Task: estimate the r²SCAN+U shifted to the HSE06 gap result for Tl$_{2}$Co(SO$_{4}$)$_{2}$·6H$_{2}$O Tutton salt.
Answer: refractive index (589 nm, 51° from c) 1.65, index of refraction for b-polarized light (589 nm) 1.66 and refractive index at 589 nm in a direction 35° from the a axis 1.66
As measured, Tl2Co(SO4)2·6H2O (P21/c) has a refractive index of 1.6238 (at 589 nm, greatest principal value).